DFT results

When the band of the antisymmetric Hf-Cl stretch of Cl bonded to Hf (mixed with the skeletal bend at In bonded to six O; antisymmetric In-O stretch of OH bonded to three In; the lower in wavenumber of 2 such; one mode per cell) at the reacting site after the step O-H* + HfCl4 → O-HfCl3* + HCl on hydroxyl-terminated bixbyite In2O3(111) with 3.4 bridging OH groups per square nanometer (cell area 1.8 nm²) is calculated with GGA-PBEsol (remark: such values missed their lab check in r2SCAN+rVV10; the product may have lower forms; less sure, as it couples to atoms that were held), the vibrational frequency in the harmonic approximation is 293 1/cm.

We ran HSE06 on regular Hf–O bond near the interface between amorphous InGaZnO4 and amorphous HfO2 on top of it (1.5 Å into the amorphous HfO2 from interface 2, total charge 0, reaction: Hf-O + H2 → Hf-H + H-O) (remark: one path at one site in one model; an end point may not be fully relaxed; not checked against measurements) and found that its forward energy barrier is 0.71 eV, its reverse reaction barrier is 0.39 eV and its energy of the final state relative to the initial state is 0.32 eV.

When antipolar orthorhombic (Pbca) ZrO2 with Y on 6.25% of the cation sites and compensating vacancies on 1.56% of the O sites (clamped to the polar phase's (001) plane at -1% biaxial strain, in its own lowest orientation, one quasi-random Zr30Y2O63 cell) is calculated with HSE06 on r2SCAN+rVV10 geometries (remark: not checked against measurements), the highest occupied state relative to that of the polar Pca2_1 film (anion alignment) is -0.11 eV and the conduction band minimum relative to that of the polar Pca21 film (aligned at the anions) is -0.04 eV.

When an O atom (neighbours Ga at 1.85 Å (which has 4 O), In at 2.14 Å (5 O), In at 2.16 Å (4 O), In at 2.62 Å (6 O); 2.67 Å from the defect) at interstitial H (charge -1; as H on metal; nearest metals In at 1.9 Å, In at 1.9 Å, In at 2.9 Å, Zn at 3.3 Å and Ga at 3.4 Å) in amorphous InGaZnO_x (In/Ga/Zn molar ratio 2/1/1) is calculated with LAK on r2SCAN geometries (remark: such values missed their lab check; a learned potential made the glass; usually not the lowest form at this charge), the ¹⁷O quadrupolar coupling constant C_Q is 3.75 MHz and the quadrupolar asymmetry is 0.46.